Calculated properties

With rev-vdW-DF2, we obtain for loss of the (CH3)3CN ligand from W((CH3)3CN)* to the W(110) surface, leaving W* (remark: the saddle has no imaginary mode on a rigid slab; the path may not begin at the reactant's pose) a r(W···C) of the scissile bond in the transition structure of 2.77 Å, a net QTAIM charge on the adsorbate in the transition state of -1.04 e and a ΔZPE‡ (forward) of -0.02 eV.